DFT results

amorphous In<sub>2</sub>O<sub>3</sub>, O atom (bonded to 3 In; to 4 In without the defect; 2.04 Å from the defect) at interstitial H (charge -1; as a hydroxyl; nearest metals In at 2.5 Å, In at 2.6 Å, In at 2.6 Å, In at 2.7 Å and In at 3.0 Å) | r2SCAN meta-GGA (remark: such values missed their lab check; a learned potential made the glass; it may ionize in a larger cell; metals trap two of the electrons, and in HSE06 such forms are almost never as stable as charge +1; includes a lasting rearrangement of the glass; the sign means little, as η is near 1) | ¹⁷O quadrupolar coupling constant C_Q 4.16 MHz | asymmetry parameter η of the electric field gradient tensor 0.97
substitutional C on the Si site near the SiO<sub>2</sub>/4H-SiC(11-20) interface, 2.3 Å into the 4H-SiC from interface 1, at a site bonded to 4 C | TASK (remark: one site in one model; one charge is only metastable; the same calculation in HSE06 missed its lab check) | position of the +1/0 charge transition level relative to the valence-band maximum of 4H-SiC -0.59 eV
wurtzite ZnO [P6<sub>3</sub>mc], Sr<sub>Zn</sub>, neutral, 1e20 defects/cm³, averaged over directions | PBEsol (partly with r²SCAN force constants) + T-matrix and Boltzmann transport (remark: the same calculation in r2SCAN missed its lab check) | κ<sub>lat</sub> at room temperature with the defects modeled as pure mass disorder 44.7 W/mK | lattice thermal conductivity κ<sub>L</sub> at room temperature including only the force-constant perturbation of the defect 30.9 W/mK
polar Pca2₁ Hf<sub>0.75</sub>Zr<sub>0.25</sub>O<sub>2</sub> containing Mg on 6.25% of cation sites together with compensating O-site vacancies on 3.12% of O sites, stress-free, one quasi-random Hf23Zr7Mg2O62 cell, uniform polarization reversal with oxygen crossing the cation planes, through Pbcm | r²SCAN+rVV10 (remark: not checked against measurements) | ferroelectric switching barrier 160.1 meV per formula unit | energy difference between the reversed and initial states at fixed dopant positions 13.9 meV per formula unit | P<sub>s</sub> along c (ΔP/2) 69.3 μC/cm²
Ir(acac)3* -> Ir(acac)2* + acac* on Ir(111), acac precoverage 1.9 per nm², 1.61 nm² cell, acac: acetylacetonate | r²SCAN+rVV10//rev-vdW-DF2 (remark: the same calculation in rev-vdW-DF2 missed its lab check on clean surfaces' barriers; an adsorbed state may be short-lived; the barrier may be too high, as the path starts above the reactants' lowest state; DFT didn't follow the whole path) | E<sub>a</sub> from the adsorbed reactant 1.55 eV
hydroxylated m-HfO<sub>2</sub>(-111) with terminal and bridging OH coverages of 2.3 and 2.3 nm⁻², O atom (in C8H10O2Ru; bonded to C, and to Hf of the surface) of the adsorbed product of the step Ru(dmbd)(CO)3 → Ru(dmbd)(CO)2* + CO (dmbd = 2,3-dimethylbutadiene), coverage 0.76 per nm² | PBEsol ΔSCF on r²SCAN+rVV10 geometries (remark: not checked against measurements; the product may have lower forms) | core-level O 1s binding-energy shift (relative to O bonded to C in gaseous Ru(dmbd)(CO)3) -1.23 eV
Pd<sub>2</sub>Si [P-62m], Zr<sub>Si</sub>, the lowest of the inequivalent sites | optB86b-vdW on r²SCAN geometries (remark: not checked against measurements) | heat of solution of zirconium (references: bulk Zr and bulk Si) 0.50 eV
cubic Y2O3 [Ia-3], Ge on Y's site next to Ge on Y's site, in its lowest form at each charge | DD-r²SCAN (remark: not checked against measurements) | lowest principal value of the defect elastic dipole, q = +2, Fermi energy at the valence-band maximum (expansion positive) -26.5 eV | intermediate principal value of the elastic dipole tensor (positive = expansive) for charge state +2, Fermi level at the VBM -22.0 eV | largest principal value of the elastic dipole tensor in charge state +2 with the Fermi level at the VBM (positive for lattice expansion) -13.3 eV
a-GeSe, one H2 molecule, at one cell's lowest site, centred 2.36 Å from the nearest atom of the undisturbed glass, closest contact H to Se 2.84 Å | r²SCAN on r²SCAN+rVV10 geometries (remark: not checked against measurements; a learned potential made the glass; bonds of the glass change) | solution energy E<sub>sol</sub> (gas-phase reference, negative = bound) 0.25 eV
quartz (SiO<sub>2</sub>) [P3<sub>2</sub>21], S<sub>O</sub>–Mg<sub>Si</sub> center, charge -1, spin 1/2, about C1 symmetry, nucleus: S with 1 Si at 2.08 Å and 1 Mg at 2.53 Å, part of the defect and with the most spin | DD-PBE0 on HSE06 geometries (remark: the isotropic part lacks core polarization) | ³³S Fermi contact hyperfine coupling 30.4 MHz | ³³S axial hyperfine coupling constant b (where A∥ = a + 2b) 80.2 MHz
initially bare Ru(10-10), after adsorbing 13.1 Br per nm², reaction HBr(g) → Br(surface) + 1/2 H2(g), 0.92 nm² cell | r²SCAN+rVV10 (remark: this method missed its lab check; a rebuilt layer, which a real surface needn't reach; r2SCAN+rVV10's magnetism here may be an artefact) | average ΔE of reaction over the coverage range from zero to the present coverage -1.13 eV
antiparallel bilayer of WS2 sliding from AbA BaB to AbA CbC stacking, sites lettered from the bottom, anions in capitals | optB86b-vdW (remark: not checked against measurements) | maximum shear stress along the interlayer sliding path out of AbA BaB 574 MPa
Zn-doped wurtzite BeO with Zn on 16.7% of cation sites, stress-free, one quasi-random Be40Zn8O48 cell, uniform polarization reversal through the layered hexagonal structure | DFT-LDA (remark: the same calculation in r2SCAN+rVV10 missed its lab check; real films switch at far lower fields) | intrinsic coercive field from max. dE/dP along the path, forward switching 44.8 MV/cm | ideal coercive field from the steepest point of the switching energy profile, backward 45.4 MV/cm
amorphous 1:3:6 indium-gallium-zinc oxide, O atom (of a hydroxyl; neighbours Ga at 1.92 Å (which has 3 O), Zn at 2.09 Å (4 O), Zn at 2.11 Å (4 O); H at 0.984 Å; 0.98 Å from the defect) at an O vacancy holding two H (charge +2; as one H on metal and a hydroxyl; the missing O was bonded to 1 Ga and 3 Zn; nearest metals Ga at 1.6 Å, Zn at 2.1 Å, Zn at 2.1 Å, Zn at 2.6 Å and In at 3.4 Å) | r2SCAN meta-GGA (remark: not checked against measurements; a learned potential made the glass; without the cell's charged background, about 0.2 eV higher per unit of positive charge; with the core hole its sign may differ) | initial-state chemical shift of the O 1s binding energy from its mean in the defect-free film 1.43 eV | defect-induced initial-state shift in the O 1s binding energy of the same atom 1.62 eV
ferrite (Fe), Pt<sub>Fe</sub> | GGA-PBEsol | local magnetic moment on the solute atom 0.5 Bohr magnetons | total magnetization change on defect formation 0.2 Bohr magnetons
CuPd [Pm-3m], in tension along [100], other stresses relaxed | r2SCAN meta-GGA (remark: past the first instability in r2SCAN) | true stress at 3.1% tensile strain 1.33 GPa | true stress at 3.8% tensile strain 1.45 GPa | true stress at 4.4% tensile strain 1.55 GPa | true stress at 5% tensile strain 1.60 GPa | true stress at 5.6% tensile strain 1.64 GPa | true stress at 6.2% tensile strain 1.65 GPa
zinc-blende Ge<sub>0.5</sub>Si<sub>0.5</sub>, C<sub>i</sub>, ordered model, charge +1, 1 unpaired electron | r2SCAN meta-GGA | on-site force constant of C along the softest direction 3.5 eV/Å² | intermediate principal on-site spring constant k<sub>mid</sub> of carbon 21.3 eV/Å² | largest eigenvalue of the on-site force-constant matrix of C 28.5 eV/Å²
gas-phase Zr(N(CH<sub>3</sub>)<sub>2</sub>)4 + H -> Zr(CH<sub>3</sub>NCH<sub>2</sub>)(N(CH<sub>3</sub>)<sub>2</sub>)3 + H<sub>2</sub> | ωB97M-V//ωB97X-D3(BJ) (remark: this method missed its lab check on transition metals' reaction enthalpies) | enthalpy of reaction at 298 K -66.2 kJ mol⁻¹ | reaction free energy ΔG at 100 °C and 1 bar -73.3 kJ mol⁻¹ | reaction free energy ΔG at 200 °C and 1 bar -76.0 kJ mol⁻¹ | reaction free energy ΔG at 300 °C and 1 bar -78.9 kJ mol⁻¹ | reaction free energy ΔG at 400 °C and 1 bar -82.0 kJ mol⁻¹
4H-SiC, P<sub>Si</sub>–P<sub>C</sub> center, on the hexagonal site of C and the quasi-cubic site of Si, net spin 1 μB at charge +1 and 0 μB at charge 0 | r²SCAN + one-dimensional multiphonon theory with HSE06 coupling (remark: one charge is never the lowest (negative U); from an extrapolated curve; depends on where the coupling is taken; such values missed their lab check badly, and real capture can be far faster) | direct multiphonon hole capture cross-section at room temperature, charge state 0 6.1e-21 cm²
ordered Ga<sub>0.25</sub>Al<sub>0.75</sub>P [P-43m], Ni<sub>i</sub>, an ordered alloy | DD-RSH-CAM (remark: a lower state may be missing; less sure for a partly filled d or f shell; this method missed its lab check) | double donor level (2+/1+) above E<sub>v</sub> 0.74 eV | double donor level (2+/1+) below E<sub>c</sub> 1.73 eV
interstitial O near the interface of amorphous Al2O3 on amorphous InGaZn4O7, 0.1 Å into the amorphous Al2O3 from interface 1, bonded to 2 O at charge +2, bonded to 2 Al + 3 Zn at charge -2 | HISS (remark: one site in one model; a metastable level in HSE06; includes a wider rearrangement of the stack; the defect moves or rebonds away from this site; not converged with the cell's size; the same calculation in HSE06 missed its lab check) | trap energy E<sub>T</sub> − E<sub>V</sub> for the -1/-2 transition, with respect to the a-InGaZn<sub>4</sub>O<sub>7</sub> valence band 1.46 eV
LaCl<sub>3</sub> (10-10), reaction La(N2H4)2* + 3 Cl* → La vacancy + LaCl3(N2H4)2(g) at a top La atom (originally bonded to 8 Cl), 1.96 nm² cell | r²SCAN+rVV10 (remark: not checked against measurements; a state may be metastable) | energy required for desorption of the etch product 4.42 eV
amorphous ZrF4, reaction Zr* + 4 F* + 2 SiI4(g) → Zr vacancy + ZrF2I2(g) + 2 SiFI3(g) at a top Zr atom (originally bonded to 6 F), 1.39 nm² cell | r²SCAN+rVV10 (remark: this method missed its lab check on which materials etch; one site of one small amorphous model) | overall reaction energy, normalized per atom removed 2.43 eV
amorphous In-Ga oxide (In:Ga = 2:1), In atom (bonded to 5 O; 3.90 Å from the defect) at an O vacancy (charge +2; the missing O was bonded to 4 In; nearest metals In at 2.3 Å, In at 2.4 Å, In at 2.5 Å, In at 2.8 Å and In at 3.0 Å) | r2SCAN meta-GGA (remark: such values missed their lab check, which had only other elements; a learned potential made the glass) | C_Q (e²qQ/h) of ¹¹⁵In -110 MHz | asymmetry parameter η of the electric field gradient tensor 0.57
hydrogenated amorphous silicon-carbon alloy (a-SiC:H) with 42 at.% H (model composition Si<sub>40</sub>C<sub>44</sub>H<sub>60</sub>), reaction Si-C + HBr → Si-Br + H-C of one molecule with one Si-C bond, at one 1.88 Å bond picked as typical, with the attacked Si bonded to 4 C, and the leaving C to 2 H and 2 Si at angles of 107°, 108° and 111° to the bond | r²SCAN+rVV10 (remark: the glass is a bond-switching model) | zero-point shift in the energy of the molecular precursor state at the bond (free gas and empty glass as reference) 0.05 eV | zero-point vibrational energy correction to the reaction energy (isolated molecule and bare glass as reactants) 0.20 eV
amorphous In-Ga-O with In:Ga = 1:1, O atom (bonded to 1 In and 2 Ga; 2.49 Å from the defect) at an O vacancy with one H 2.1 Å away (charge -1; as H on metal; the missing O was bonded to 1 In and 2 Ga; the metals nearest to the vacant site are Ga at 1.4 Å, In at 1.7 Å, Ga at 2.5 Å, Ga at 3.4 Å and Ga at 3.4 Å) | r2SCAN meta-GGA (remark: not checked against measurements; a learned potential made the glass; the structure isn't a minimum in HSE06; metals trap two of the electrons, and in HSE06 such forms are almost never as stable as charge +1; without the cell's charged background, about 0.2 eV higher per unit of positive charge; with the core hole its sign may differ) | initial-state chemical shift of the O 1s binding energy from its mean in the defect-free film -0.12 eV | defect-induced initial-state shift in the O 1s binding energy of the same atom 0.25 eV
beta-Ga<sub>2</sub>O<sub>3</sub> [C2/m], O<sub>i</sub>–H<sub>i</sub> center, net spin 1 μB at charge 0 and 0 μB at charge -1, in a metastable form at charge -1 | HSE06 hybrid DFT (remark: one charge is never the lowest (negative U)) | acceptor level (0/1−) above E<sub>v</sub> 2.45 eV | acceptor level (0/1−) below E<sub>c</sub> 1.76 eV
PH* → H* + P* on tetragonal MoSi<sub>2</sub>(110) (Mo/Si-terminated) | harmonic transition-state theory on RPBE//rev-vdW-DF2 (remark: the saddle is mainly another motion than the bond's breaking) | log10 of the forward rate constant in s⁻¹ at 200 °C 11.1 | log10 of the forward rate constant in s⁻¹ at 300 °C 11.4 | log10 of the forward rate constant in s⁻¹ at 400 °C 11.7 | base-10 logarithm of the per-site reverse rate constant in s⁻¹ at 300 °C and unit coverages 4.9
rutile SnO2 [P42/mnm], Re on Sn's site, in its lowest form at each charge | DD-r²SCAN (remark: not checked against measurements) | defect relaxation volume for q = 0 -1.6 Å^3
monoclinic ZrO<sub>2</sub>, Si<sub>Zr</sub>–Ca<sub>Zr</sub> center, charge -2, C1 symmetry, local vibrational mode: the 2nd highest of 3 | RPBE at r²SCAN's lattice (remark: its lab check passed, but had no case like this) | wave number within the harmonic approximation 849 cm⁻¹
WC [P-6m2], Y<sub>W</sub> | r2SCAN meta-GGA | Y Bader charge 1.60 e | local magnetic moment on Y 0.08 Bohr magnetons | defect relaxation volume 8.0 Å^3 | shortest yttrium-carbon distance 2.33 Å | shortest yttrium-tungsten distance 2.86 Å
F-capped Si(111) with F bonded 1:1 to the top-layer Si atoms, surface F atom (bonded to B of the adsorbate; 2.7 Å above the adsorbate-free surface's top heavy atom) beside reacted BCl3 (split into BCl2F (with F from the slab, with no bond to the surface) and Cl (on Si)), coverage 0.87 per nm² | r²SCAN+rVV10 (remark: an idealized termination; other products may be lower) | surface–adsorbate F–B bond length 1.31 Å